First-principles data

With DFT-PBE, we obtain for YTlOSe (Pmm2) (+1.6% biaxial strain in the (010) plane, other dimensions held) (remark: doubtful) a minimum distance from Tl to its nearest neighbors of 3.026 angstrom and a longest Tl–neighbour distance in the first coordination sphere of 3.041 angstrom.